Computed values

Q: What does r2SCAN meta-GGA give for the (111) surface of Pt3Rh3Ni2 (Im-3m, No. 229)?
A: The work function is 5.14 eV.

Q: What does r2SCAN meta-GGA give for the (103) surface of CaNb2Ir2 (I4/mmm)?
A: The work function is 3.39 eV.

Task: estimate the r2SCAN+rVV10 result for the (0001) surface of Ti2MoTe2S4 (P63/mmc).
Answer: work function 5.83 eV

Q: What does r2SCAN meta-GGA give for the (110) surface of ScTiPd2 (Fm-3m)?
A: The work function is 3.68 eV.

Task: estimate the r2SCAN meta-GGA result for the (191) surface of Ga2ZrGe (Cmcm, No. 63).
Answer: work function 4.24 eV

Task: estimate the r2SCAN+rVV10 result for the (01-16) surface of AlPdTe2 (P-3m1, No. 164).
Answer: work function 4.66 eV

Q: What does r2SCAN meta-GGA give for the (11-20) surface of GaPt2Er (P6_3/mmc, No. 194)?
A: The work function is 4.06 eV.

Q: What does r2SCAN meta-GGA give for the (0001) surface of hexagonal close-packed Tc?
A: The work function is 4.67 eV.
In experiments on Tc (P63/mmc), the work function is 4.88 eV (polycrystal).

Q: What does r2SCAN meta-GGA give for the (11-20) surface of PbPt8 (P-31m, No. 162)?
A: The work function is 4.52 eV.

Q: What does r2SCAN meta-GGA give for the (11-20) surface of W3C2O2 (R-3m, No. 166)?
A: The work function is 4.88 eV.

Task: estimate the r2SCAN meta-GGA result for the (111) surface of Ru2ScB2 (Fddd, No. 70).
Answer: work function 3.95 eV

Task: estimate the r2SCAN meta-GGA result for the (103) surface of Pd2Nb (I4/mmm, No. 139).
Answer: work function 4.57 eV

Q: What does DFT (PBEsol) give for the (10-1) surface of Ru2Tm3La2 (C2/c, No. 15)?
A: The work function is 2.80 eV.

Q: What does r2SCAN meta-GGA give for the (211) surface of RuMo3 (Pm-3n, No. 223)?
A: The work function is 4.39 eV.

Q: What does r2SCAN meta-GGA give for the (123) surface of Pt2NiMo3 (Pmmn, No. 59) (ISPIN = 1)?
A: The work function is 4.75 eV.

Task: estimate the r2SCAN+rVV10 result for the (001) surface of CuZr2Si2PSe (P4/nmm, No. 129).
Answer: work function 4.90 eV